{"compound": "F adatom on the Al-terminated Al₃Ti(110) surface", "system": "most favorable site, 1.4 F atoms nm⁻²", "method": "rev-vdW-DF2", "height of F above the clean surface's top atoms [Å]": 1.30, "distance from F to the nearest Al [Å]": 1.90, "Bader charge of F [e]": -0.97}
{"compound": "the transition state for diffusion of F into the Si-terminated hexagonal MoSi2(10-11) surface", "system": "1.4 F atoms/nm², between its most stable site up to 2.15 Å deep and that 2.15 to 4.3 Å deep", "method": "rev-vdW-DF2", "remark": "the saddle leads to a state with a displaced host atom", "height of F above the clean surface's top atoms [Å]": -2.46, "distance from F to the nearest Si [Å]": 1.85, "distance from F to the nearest Mo [Å]": 2.10, "Bader charge of F [e]": -0.93}